When a (11-1) slab of monoclinic silver(I) carbonate (AgO termination above C, from the bulk band edges) is calculated with HSE, the electron affinity χ is 4.1 eV.

We ran r2SCAN+rVV10 on a (001) slab of ordered GeSe0.25S0.75 (No. 6) (S termination above Ge, Ge, S and S, from the bulk band edges) and found that its electron affinity χ is 4.3 eV.

We ran HSE on a (010) slab of Y3GaS6 (No. 36) (2 S termination above S, from the bulk band edges) and found that its electron affinity χ is 4.5 eV.

We ran r2SCAN+rVV10 on a (001) slab of ordered CdTe0.5Se0.5 (No. 115) (a half layer of Cd termination above Se, from the bulk band edges) and found that its electron affinity χ is 4.6 eV.

We ran r2SCAN+U on a (110) slab of rubidium iron diphosphate (No. 14) (O termination above a half layer of Rb2O2 and Rb, from the bulk band edges) and found that its electron affinity χ is 4.1 eV.

When the (011) surface of MgCo2(PO4)2 (P21/c) (ending in O over Co, O, P and O, from the bulk band edges) is calculated with r2SCAN+U, the electron affinity χ is 3.6 eV.

When the (10-1) surface of BaCa(CO3)2 (P21/m) (ending in O over BaCO, from the bulk band edges) is calculated with r²SCAN, the electron affinity χ is 0.4 eV.

We ran r²SCAN on a (010) slab of Ga2Ge2O7 (No. 12) (Ga termination above 2 O, from the bulk band edges) and found that its electron affinity χ is 5.3 eV.